formula & symmetry & case & method & remark & result \\
\hline
Ti(0001) + 0.8 Br nm⁻² (terrace) & - & etch step *TiBr + *Br → TiBr2(g) (the Ti is an adatom, and takes Br from the terrace), simulation cell with a 1.19 nm² cross-section parallel to the surface & RPBE//r2SCAN+rVV10 & not checked against measurements; its electronic state is in doubt; other bonds change too; r2SCAN+rVV10's magnetism here may be an artefact & reaction energy to the adsorbed products, before desorption 0.02 eV \\
alpha-cristobalite SiO₂ (101) surface, single silanol coverage 4.9 /nm² & - & reaction O-Mn(C5H5)* + H2S → O-Mn(SH)* + CpH (co-reactant's ligand exchange; following O-H* + MnCp2 → O-Mn(C5H5)* + CpH; the grafted Mn is bonded to one O and one OH of the surface), cell cross-section 1.63 nm² parallel to the surface & transition-state theory on RPBE//r2SCAN+rVV10 & r2SCAN+rVV10 missed its lab check on barriers; the reference surface isn't in its lowest form; the reference surface relaxed to a lower form & log10 of the reaction rate per free site in s⁻¹ from the gas at 1 Torr and 100 °C -0.3; log10 of the reaction rate per free site in s⁻¹ from the gas at 1 Torr and 200 °C 0.2; log10 of the reaction rate per free site in s⁻¹ from the gas at 1 Torr and 300 °C 0.5; log10 of the reaction rate per free site in s⁻¹ from the gas at 1 Torr and 400 °C 0.8 \\
zinc-blende GaP & F-43m & vacancy of P next to interstitial H, charge -1, spin 1/2, about Cs symmetry, nucleus: Ga with 1 H at 1.59 Å and 3 P at 2.35 to 2.38 Å, 3.75 Å from the atom with the most spin & HSE06 & the isotropic part lacks core polarization & principal value of A(⁶⁹Ga) closest to zero 277 MHz; middle principal value of A(⁶⁹Ga) by magnitude 279 MHz; largest-magnitude principal value of the ⁶⁹Ga hyperfine tensor 320 MHz \\
hydroxylated β-Ga2O3(010), with 5.8 terminal OH and 5.8 bridging OH per nm² & - & reaction O-H* + ZrCp(NMe2)3 → O-Zr(C5H5)(NMe2)2* + HNMe2 (first ligand exchange), 1.37 nm² cell & RPBE//r2SCAN+rVV10 & r2SCAN+rVV10 missed its lab check on barriers; a barrierless path may exist; a lower path may exist; the path ends above the lowest product, and the step's own rise may be far lower & ΔE‡_overall, largest rise from any state to a subsequent one, desorption step included 1.46 eV \\
a-In–Ga–Zn–O with cation ratio In:Ga:Zn = 5:1:6 & - & O atom (of those within 4 Å) whose 1s level changes most at an O vacancy (charge +2) & r2SCAN with half a core hole & such values missed their lab check; a learned potential made the glass; some sites aren't minima in HSE06; some sites include a lasting rearrangement of the glass & maximum signed shift among 28 sites of the O K-edge NEXAFS onset from that of the same atom in the defect-free cell 0.35 eV; standard deviation (1σ) of the O K-edge absorption onset shift over 28 sites 0.38 eV; O K-edge XAS onset shift vs. the same atom without the defect (mean of the 3 sites with 2 In and 1 Zn nearest neighbors) -0.49 eV; ΔE_onset(O K-edge), defect minus pristine at the same atom, mean of 3 sites bonded to 4 In -0.79 eV; O K-edge XANES onset-energy shift relative to the defect-free host at the same atom, averaged over the 5 sites coordinated by 1 In, 1 Ga and 2 Zn -0.53 eV; O K-edge XAS onset shift vs. the same atom without the defect (mean of the 5 sites with 1 In and 3 Zn nearest neighbors) -0.21 eV \\
one He atom on free-standing monolayer h-BN with a 16-atom hole (four rings, fused as in pyrene) whose 10 rim atoms each carry one H & - & the two faces of the relaxed defect are inequivalent, one labelled upper & RPBE-D3(0) on r2SCAN+rVV10 geometries & r2SCAN+rVV10 missed its lab check on the few such cases measured & physisorption energy on the upper side, negative if bound -0.038 eV \\
clean AlN(101̄0) & - & band of the C-H stretch of CH3 bonded to N (the 6th highest in wavenumber of 6 such; one mode per cell) at the reacting site after the step Hf(NMe2)4 → Hf(NMe2)3* + NMe2*, cell covering 0.9 square nanometres & rev-vdW-DF2 & not checked against measurements; the product may have lower forms & out-of-plane IR intensity per cell 36 km/mol \\
B-Ta₂O₅ & - & Mo interstitial (Moᵢ) & DD-RSH-CAM & a lower state may be missing; less sure for a partly filled d or f shell; this method missed its lab check & charge-state transition level (0/+1) referenced to the VBM 4.50 eV; charge-state transition level (0/+1) under the CBM 1.14 eV \\